Simulation summary

| crystal | symmetry | case | method | result |
|---|---|---|---|---|
| In3Ga3P2As4 | P3m1, #156 | - | DFT (r2SCAN) | lattice constant a 4.102 Å; lattice constant c 20.34 Å |
| ScHfN2 | P63/mmc, #194 | - | DFT (r2SCAN) | lattice constant a 3.173 Å; lattice constant c 10.61 Å |
| TlSe-type In0.5Ga0.5Te | - | substitutional vanadium impurity at the gallium site, 1 out of 8 | DFT (r2SCAN) | lattice constant a 8.551 Å; lattice constant c 6.780 Å; mean distance from the doped site to its 4 nearest neighbours 2.656 Å; change in volume per atom 0.082 % |
| K2HfPoO6 | Fm-3m, #225 | - | DFT (r2SCAN) | lattice constant a 8.208 Å |
| Ba2GaSnAs | P21/m, #11 | - | DFT (r2SCAN) | lattice constant a 7.995 Å; lattice constant b 4.636 Å; lattice constant c 10.22 Å; density 4.944 g/cm³; mean distance to the nearest neighbour 2.778 Å; β of the conventional cell 107.5 ° |
| MgCo6P4 | P-6m2 | Te substituting for P (9-fold site), 1 in 12 | DFT (r2SCAN) | lattice constant a 6.591 Å; lattice constant c 3.366 Å; mean distance from the doped site to its 9 nearest neighbours 2.418 Å; change in volume per atom 3.633 % |
| RbBr4 | P1, #1 | Na(Rb) center (9-fold site), 1 out of 6 | DFT (r2SCAN) | lattice constant a 5.882 Å; lattice constant b 7.643 Å; lattice constant c 8.704 Å; mean distance from the doped site to its 9 nearest neighbours 3.385 Å; change in volume per atom -1.442 % |
| B2 RuAl | Pm-3m | Nb substituting for Al, 1 in 16 | DFT (r2SCAN) | lattice constant a 2.995 Å; mean distance from the doped site to its 8 nearest neighbours 2.623 Å; change in volume per atom 1.260 % |
| Lu2MnSe4 | I41/amd, #141 | Hf(Lu) center, 1 out of 8 | DFT (PBEsol) | lattice constant a 7.926 Å; lattice constant c 11.19 Å; mean distance from the doped site to its 6 nearest neighbours 2.681 Å; change in volume per atom -1.499 % |
| Y2ScAlO6 | R-3, #148 | - | DFT (r2SCAN) | lattice constant a 5.482 Å; lattice constant c 13.07 Å |
| Co4Ni3Cu3 | P3m1 | Al substituting for Co (site 3 of 4), 25% Al | DFT (PBEsol) | lattice constant a 2.516 Å; lattice constant c 19.98 Å; mean distance from the doped site to its 12 nearest neighbours 2.462 Å; change in volume per atom 2.559 % |
| In3GaP2Sb2 | Pm, #6 | - | DFT (r2SCAN) | lattice constant a 7.489 Å; lattice constant b 4.321 Å; lattice constant c 7.564 Å |